At the SevenNet-0 (machine-learned potential) level, Mo8Co3Ir5 in Fmm2 shows an aggregate shear-wave velocity V_S of 1.772 km/s and a Debye temperature from elastic constants of 246.4 K. According to rVV10, a freestanding sheet of Mn2GeBr6 in C2/m, no. 12 (1L) has a conduction-band effective mass of 1.58 mₑ. According to r2SCAN meta-GGA, a neutral N-site vacancy (V_{N}) in ScCoBN in P4/nmm, no. 129 (32-atom host supercell, chemical potentials taken from the elemental phases) (remark: doubtful: it includes the strain energy of another functional's geometry) has a ΔE_f of 3.4 eV. According to rVV10, I replacing S (I_{S}) in HfTaSSe3 in P3m1, no. 156 (1 of 4 replaced) (remark: doubtful: the average over energy may be far from the value at the Fermi level itself, and can even change the other way) has a DOS near E_F (about ±0.4 eV) of 0.336 states/eV per atom. According to r²SCAN+D3(BJ), a freestanding sheet of WMo4S4Se6 in Cm, no. 8 (2L) has a cleaving energy of 0.5 J/m². At the r2SCAN meta-GGA level, vanadium replacing Zr in Co2ZrSi2 in I4/mmm, no. 139 (1 of 5 replaced) shows a DOS near E_F (about ±0.4 eV) of 0.504 states/eV per atom, a spin polarisation of the electronic states near the Fermi level of 8.24 %, a total spin magnetic moment of the cell of 1.946 μ_B and a largest local magnetic moment (spin contribution) of 2.111 μ_B. According to r2SCAN meta-GGA, Zr2ScRhCu2Al3 in Amm2, no. 38 has a Zr3RhCu2Al3–Sc3RhCu2Al3 mixing energy (P-62m endmembers as reference) of 2.878 meV/atom. According to SG4, As substituting for P (site 2 of 4) in In5AlP4Sb2 in P1 (1 in 8) has a substitution energy of 0.0 eV.